Calculated properties

Sr12Ag3Pt [R-3, no. 148] by SG4 → N(E) within ~0.4 eV of EF 0.837 states/eV per atom
LiSb3O8 [P21/c, no. 14], palladium atom occupying a lithium lattice site (PdLi), 1 out of 4 by AM05 (remark: doubtful: it includes the strain energy of another functional's geometry) → substitution energy E_sub 4.86 eV
SrAl2Ge2O8 [P-3, no. 147] by DFT (r2SCAN) (remark: doubtful) → hole conductivity effective mass (directional harmonic mean) 5.882 m_0
SrAu2AgZn2 [P-3m1, no. 164] by DFT (LDA) (remark: doubtful: it includes the strain energy of another functional's geometry) → formation energy per atom -0.40 eV atom⁻¹
Bi5SbS4Te5 [Cm, no. 8] by HSE06+D3(BJ) (remark: doubtful: it includes the strain energy of another functional's geometry) → formation energy per atom -0.27 eV atom⁻¹
CaPb2Te3, (010)-oriented film, thickness ≈ 10 Å, Sr substituted for the outermost Ca by hybrid DFT (HSE06) → computed minimum direct band gap 1.843 eV
HfZr2B6 [P-31m, no. 162], neutral missing boron atom (VB), 27-atom supercell, elemental reference states by r2SCAN+SOC (remark: doubtful: it includes the strain energy of another functional's geometry) → defect formation enthalpy ΔHf 3.54 eV
KNaSn2Cl6 [R3, no. 146], neutral missing tin atom (VSn) (6-fold site), simulation box of 40 atoms by DFT (PBEsol) → average outward displacement of the defect's nearest neighbors 0.075 angstrom, largest host-atom relaxation distance 1.144 angstrom